First-principles data

a vacuum-separated HfO2 (111) slab containing 6 cation planes and constructed from the non-centrosymmetric orthorhombic structure (space group Pca2_1) (polar c axis, bare surfaces) was studied in r2SCAN+rVV10 (remark: not checked against measurements; includes the effect of the field from its faces' net charge), where its excess normal force per unit width per face along the 7.11 Å cell edge (positive in tension) equals 2.92 N/m, its excess stress per surface transverse to the 7.11 Å cell edge (positive values tensile) equals 3.00 N/m and its excess shear stress abs(σ_12) per slab surface (axis 1 along the 7.11 Å lattice vector) equals 0.11 N/m.